Computed values

Q: What does PBE0-D3(BJ)/SMD//B3LYP-D4 with no outer waters give for the aqueous conversion of [Y(C2H7O7P2)(H2O)6]²⁺ (square antiprismatic, singlet, ligand bound by 2 phosphoryl O, protonated at alcohol O and phosphoryl O ×3) to [Y(C2H7O7P2)(H2O)7]²⁺ (dodecahedral, singlet, ligand bound by 1 phosphoryl O, protonated at alcohol O and phosphoryl O ×3) (balanced by liquid water; ligand, in any protonation state: 1-hydroxyethane-1,1-diphosphonate) (remark: not checked against measurements)?
A: The standard Gibbs energy change at 25 °C is 2.9 kJ/mol.

Task: estimate the ωB97M-V/SMD//B3LYP-D4 with no outer waters result for the aqueous conversion of [B(C2H4NO2)(C2H5NO2)(OH)2] (tetrahedral, singlet, ligand bound by 1 amine N and 1 carboxyl O, protonated at amine N) to [B(C2H4NO2)2(OH)] (tetrahedral, singlet, ligand bound by 2 amine N and 1 carboxyl O) (balanced by liquid water; ligand, in any protonation state: glycinate) (remark: not checked against measurements).
Answer: standard Gibbs energy change at 25 °C 3.5 kJ/mol

Task: estimate the LC-ωPBE-D3(BJ)/SMD//B3LYP-D4 with no outer waters result for the aqueous conversion of [As(C3H3O4)2(OH)4]⁻ (octahedral, singlet, ligand bound by 2 carboxyl O, protonated at carboxyl O ×2) to [As(C3H2O4)(C3H3O4)(OH)3]⁻ (octahedral, singlet, ligand bound by 3 carboxyl O, protonated at carboxyl O) (balanced by liquid water; ligand, in any protonation state: malonate) (remark: not checked against measurements).
Answer: standard Gibbs energy change at 25 °C -24.9 kJ/mol

Task: estimate the ωB97M-V/SMD//B3LYP-D4 with no outer waters result for the aqueous conversion of [Cr(C2H8N2)2(H2O)2]³⁺ (octahedral, quartet, ligand bound by 4 amine N) to [Cr(C2H8N2)(C2H9N2)(OH)(H2O)2]³⁺ (octahedral, quartet, ligand bound by 3 amine N, protonated at amine N) (balanced by liquid water; ligand, in any protonation state: ethylenediamine) (remark: not checked against measurements).
Answer: standard Gibbs energy change at 25 °C 15.7 kJ/mol

Q: What does ωB97M-V/SMD//B3LYP-D4 with no outer waters give for the aqueous conversion of [Cd(C2H4NO2)2(H2O)2] (distorted octahedral, singlet, ligand bound by 2 amine N and 2 carboxyl O) to [Cd(C2H4NO2)2] (tetrahedral, singlet, ligand bound by 2 amine N and 2 carboxyl O) (balanced by liquid water; ligand, in any protonation state: glycinate) (remark: not checked against measurements)?
A: The standard Gibbs energy change at 25 °C is 8.8 kJ/mol.

Q: What does PBE0-D3(BJ)/SMD//B3LYP-D4 with no outer waters give for the aqueous conversion of [Mg(C2H3O2)(OH)(H2O)4] (octahedral, singlet, ligand bound by 1 carboxyl O) to [Mg(C2H3O2)(OH)(H2O)3] (octahedral, singlet, ligand bound by 2 carboxyl O) (balanced by liquid water; ligand, in any protonation state: acetate) (remark: not checked against measurements)?
A: The standard Gibbs energy change at 25 °C is -1.5 kJ/mol.

Q: What does ωB97M-V/SMD//B3LYP-D4 with no outer waters give for the aqueous conversion of [Y(C2O4)(OH)(H2O)5] (dodecahedral, singlet, ligand bound by 2 carboxyl O) to [Y(C2O4)(OH)(H2O)3] (trigonal prismatic, singlet, ligand bound by 2 carboxyl O) (balanced by liquid water; ligand, in any protonation state: oxalate) (remark: not checked against measurements)?
A: The standard Gibbs energy change at 25 °C is 8.0 kJ/mol.

Q: What does ωB97M-V/SMD//B3LYP-D4 with no outer waters give for the aqueous conversion of [Ru(C2HO4)(H2O)5]⁺ (octahedral, singlet, ligand bound by 1 carboxyl O, protonated at carboxyl O) to [Ru(C2HO4)(H2O)4]⁺ (octahedral, singlet, ligand bound by 2 carboxyl O, protonated at carboxyl O) (balanced by liquid water; ligand, in any protonation state: oxalate) (remark: not checked against measurements)?
A: The standard Gibbs energy change at 25 °C is -1.5 kJ/mol.